Crystal & Symmetry & Method & Remark & Result \\
\hline
MnNi5 & P4/mmm & GGA-PBEsol & not the ground state & bulk modulus B0 201 GPa \\
YRhH6 & R-3m & GGA-PBEsol & - & hole effective mass (harmonic mean over directions) 0.223 m₀; shear modulus (VRH average) 50.70 GPa; Hill Young's modulus EH 126.5 GPa; stiffness matrix element C11 171.8 GPa; stiffness matrix element C12 46.75 GPa \\
LaPdPb & P63mc & r²SCAN & - & heat of formation -0.8 eV per atom \\
MgLuNS & P4/mmm & GGA-PBEsol & - & hole effective mass (harmonic mean over directions) 0.290 m₀; shear modulus (VRH average) 88.87 GPa; Hill Young's modulus EH 213.5 GPa; stiffness matrix element C11 288.6 GPa; stiffness matrix element C12 69.39 GPa \\
LiTiRhPb & F-43m & r²SCAN & - & hole effective mass (harmonic mean over directions) 0.839 m₀ \\
Mg3Nb2O8 & R-3m & r²SCAN+D3(BJ) & - & Γ-point frequency of the computational cell's topmost phonon branch 870.1 cm^-1 \\
PtPbF6 & R-3 & PET-MAD-S 1.6 (machine-learned potential) & - & bulk modulus B0 22 GPa \\
SnSi7 & Pmm2 & r²SCAN & - & V/N 22 Å³/atom \\